Simulation summary

H-terminated Si(111) (one H per surface Si atom), band of the antisymmetric C-H stretch of CH3 bonded to Si (6 modes per cell) at the reacting site after the step Si-H* + SiMe3(NMe2) → Si-SiMe3* + HNMe2, computational cell 1.2 nm² in area by rev-vdW-DF2 (remark: the product may have lower forms) → d_avg of the bonds involved in the stretching mode 1.102 Å
amorphous SiO₂ with a surface OH density of 4.1 nm⁻², band of the symmetric C-H stretch of CH3 bonded to C (3 modes per cell) at the reacting site before the step O-H* + O-Hf(NEtMe)3* → (O)2Hf(NEtMe)2* + HNEtMe (earlier: Hf(NEtMe)4 binds at O-H and loses NEtMe as HNEtMe), computational cell 1.5 nm² in area by r²SCAN+rVV10 (remark: one small patch, and a learned potential made the glass) → d_avg of the bonds involved in the stretching mode 1.095 Å, Cartesian interatomic force constant along the bond 29.4 eV/Å²